Computed values

PBEsol gives the (010) surface of ZrTiTe3 [P21/m] (9.5 Å film) a density of electronic states g(E) within roughly 0.2 eV on either side of the Fermi level of 0.541 states/eV per atom.
r2SCAN+D3(BJ)-ATM gives the (110) surface of HfAg4Zn5 [P4/mmm] (6.5 Å film) a density of electronic states g(E) within roughly 0.2 eV on either side of the Fermi level of 0.432 states/eV per atom.
PBEsol gives a (100) film of LaBi3 (about 9 Å thick ({110} on the underlying tetragonal axes), with Mg for the outermost Bi) a density of electronic states g(E) within roughly 0.2 eV on either side of the Fermi level of 0.604 states/eV per atom.
PBEsol predicts that a (111) slab of Mg2Rh6C [Fm-3m] (4.5 Å film) has a density of electronic states g(E) within roughly 0.2 eV on either side of the Fermi level of 1.296 states/eV per atom.
PBEsol gives a (010) slab of Ti5Nb [Amm2] (4.9 Å film) a density of electronic states g(E) within roughly 0.2 eV on either side of the Fermi level of 1.631 states/eV per atom.
SCAN+rVV10 predicts that a (110) film of InSb (about 8 Å thick, with P for the outermost Sb) has a density of electronic states g(E) within roughly 0.2 eV on either side of the Fermi level of 1.002 states/eV per atom.
WC gives a (0001) film of FeCo4 (about 8 Å thick ({111} on the underlying cubic axes), with Ni for the outermost Co) a density of electronic states g(E) within roughly 0.2 eV on either side of the Fermi level of 1.254 states/eV per atom, a spin polarization near EF of -71.24 % and a maximum local spin moment of 2.587 μ_B.
r2SCAN predicts that a (001) slab of Pt2Ag3 [P42/m] (8.0 Å film) has a density of electronic states g(E) within roughly 0.2 eV on either side of the Fermi level of 0.708 states/eV per atom.
PBEsol gives Ru2CoAl3 [P4/mmm] a density of electronic states g(E) within roughly 0.2 eV on either side of the Fermi level of 0.663 states/eV per atom, a shear modulus (VRH average) of 116.2 GPa, an E_VRH of 294.1 GPa, a single-crystal elastic constant C11 of 325.8 GPa, a single-crystal elastic constant C12 of 145.9 GPa and a single-crystal elastic constant C13 of 148.9 GPa.
PBEsol gives MgLaPd [P-62m] a density of electronic states g(E) within roughly 0.2 eV on either side of the Fermi level of 0.709 states/eV per atom.
optB86b-vdW predicts that a (100) slab of SrMnPdAs2 [I-4m2] (8.3 Å film) has a density of electronic states g(E) within roughly 0.2 eV on either side of the Fermi level of 0.549 states/eV per atom, a spin polarization near EF of -3.94 % and a maximum local spin moment of 2.571 μ_B.
HSE06 gives Tm2Au2In [P4/mbm] a density of electronic states g(E) within roughly 0.2 eV on either side of the Fermi level of 0.517 states/eV per atom, a spin polarization near EF of -8.87 % and a maximum local spin moment of 2.025 μ_B.
r2SCAN gives a (11-20) film of Y2PtTe (about 12 Å thick (on the ordered crystal's own axes)) (remark: doubtful: the average over energy may be far from the value at the Fermi level itself, and can even change the other way) a density of electronic states g(E) within roughly 0.2 eV on either side of the Fermi level of 0.335 states/eV per atom.
PBEsol gives a (10-10) slab of MgY4Zn2Al [R-3m] (4.4 Å film) a density of electronic states g(E) within roughly 0.2 eV on either side of the Fermi level of 1.115 states/eV per atom.
LDA gives TiAlN [I-4m2] a density of electronic states g(E) within roughly 0.2 eV on either side of the Fermi level of 0.671 states/eV per atom.
HISS gives a (110) slab of Y3Au2Ga [P4/mmm] (5.0 Å film) a density of electronic states g(E) within roughly 0.2 eV on either side of the Fermi level of 0.977 states/eV per atom.
PBEsol predicts that a (100) slab of MnGa3 [P42/mnm] (15.4 Å film) has a density of electronic states g(E) within roughly 0.2 eV on either side of the Fermi level of 0.471 states/eV per atom, a spin polarization near EF of 26.25 % and a maximum local spin moment of 2.570 μ_B.
HSE06 gives a (11-20) slab of Be2Hf [P6/mmm] (5.6 Å film) a density of electronic states g(E) within roughly 0.2 eV on either side of the Fermi level of 0.475 states/eV per atom.
LDA predicts that a sheet of Zr2PS2 [R-3m] (1 layer) has a density of electronic states g(E) within roughly 0.2 eV on either side of the Fermi level of 0.395 states/eV per atom.
r2SCAN+rVV10 predicts that Ba4PdCuZn2 [P-6m2] has a density of electronic states g(E) within roughly 0.2 eV on either side of the Fermi level of 0.839 states/eV per atom.
r2SCAN+SOC gives the (001) surface of Au4Cu4Ge [I4/mmm] (5.7 Å film) (remark: doubtful) a density of electronic states g(E) within roughly 0.2 eV on either side of the Fermi level of 0.218 states/eV per atom.
r2SCAN predicts that a (001) film of CaIn2Ir4Ge4 (about 13 Å thick (on the ordered crystal's own axes), with Si for the outermost Ge) has a density of electronic states g(E) within roughly 0.2 eV on either side of the Fermi level of 0.400 states/eV per atom.
vdW-DF-cx gives the (010) surface of Ag4Al3 [Cm] (5.9 Å film) a density of electronic states g(E) within roughly 0.2 eV on either side of the Fermi level of 0.358 states/eV per atom.
HSE06 predicts that a (110) slab of RhNi4Cu4 [I4/mmm] (10.7 Å film) has a density of electronic states g(E) within roughly 0.2 eV on either side of the Fermi level of 0.229 states/eV per atom, a spin polarization near EF of 19.38 % and a maximum local spin moment of 1.007 μ_B.